r²SCAN, from the Fermi surface run on YIr in Cmcm finished: mean plasma frequency = 2.04 eV
r²SCAN, from the Fermi surface run on Zn3GaAl4 in R3m finished: mean plasma frequency = 9.24 eV
r²SCAN, from the Fermi surface run on Cu4Au7Ge in P4/mmm finished: mean plasma frequency = 6.80 eV
r²SCAN+rVV10, from the Fermi surface run on rocksalt yttrium monotelluride finished: mean plasma frequency = 5.93 eV
r²SCAN, from the Fermi surface run on Ti3Mo in Immm finished: mean plasma frequency = 4.29 eV
r²SCAN, from the Fermi surface run on gamma-Cu3Sn in Fm-3m finished: mean plasma frequency = 7.90 eV
r²SCAN, from the Fermi surface run on LiTi3Pt2O in Fd-3m finished: mean plasma frequency = 2.12 eV
r²SCAN, from the Fermi surface run on KTa2RuTe3 in P21/m finished: mean plasma frequency = 1.52 eV
r²SCAN, from the Fermi surface run on ordered AuIn1.5Ga0.5 in P-4m2 finished: mean plasma frequency = 7.23 eV
r²SCAN, from the Fermi surface run on Sc3HfN4 in Pm-3m finished: mean plasma frequency = 5.06 eV
r²SCAN, from the Fermi surface run on SrTa2Nb2O6 in P4/mmm finished: mean plasma frequency = 3.30 eV
r²SCAN, from the Fermi surface run on ZrTi3 in P6/mmm finished: mean plasma frequency = 2.08 eV
r²SCAN, from the Fermi surface run on Zr5Te3I in Cm finished: mean plasma frequency = 2.29 eV
r²SCAN, from the Fermi surface run on Al4Ge in R-3m finished: mean plasma frequency = 10.84 eV
r²SCAN, from the Fermi surface run on Sn2AsTe in R-3m finished: mean plasma frequency = 6.28 eV
r²SCAN, from the Fermi surface run on RbKBi2O6 in P4/mmm finished: mean plasma frequency = 2.50 eV
r²SCAN, from the Fermi surface run on RbK4Ba in P-3m1 finished: mean plasma frequency = 2.93 eV
r²SCAN, from the Fermi surface run on Fe5AlSi4 in P4/mmm finished: mean plasma frequency = 4.02 eV
r²SCAN, from the Fermi surface run on 3R-niobium disulphide in R3m finished: mean plasma frequency = 2.87 eV
r²SCAN, from the Fermi surface run on Ti4Pd5Sb5 in I-4 finished: mean plasma frequency = 1.32 eV
r²SCAN, from the Fermi surface run on tetragonal NbRu finished: mean plasma frequency = 6.58 eV
r²SCAN+rVV10, from the Fermi surface run on LuTe in P-6m2 finished: mean plasma frequency = 2.96 eV
r²SCAN, from the Fermi surface run on Au4Be2Bi in Cmcm finished: mean plasma frequency = 5.95 eV
r²SCAN+rVV10, from the Fermi surface run on HgGeTe in P3m1 finished: mean plasma frequency = 3.64 eV
r²SCAN+rVV10, from the Fermi surface run on MoO2F in P3121 finished: mean plasma frequency = 4.02 eV
r²SCAN, from the Fermi surface run on SnSb4As3 in P-3m1 finished: mean plasma frequency = 1.79 eV
r²SCAN, from the Fermi surface run on Ag12Al17 in I-43m finished: mean plasma frequency = 5.75 eV
r²SCAN, from the Fermi surface run on Sn4Sb in R-3m finished: mean plasma frequency = 6.92 eV
r²SCAN, from the Fermi surface run on Ag3Cd2In in P2/c finished: mean plasma frequency = 7.60 eV
r²SCAN, from the Fermi surface run on NiTeS in Pnma finished: mean plasma frequency = 2.85 eV
r²SCAN, from the Fermi surface run on Sc12Ti5N18 in P-1 finished: mean plasma frequency = 2.89 eV
r²SCAN+rVV10, from the Fermi surface run on Lu3As2Se in Immm finished: mean plasma frequency = 4.51 eV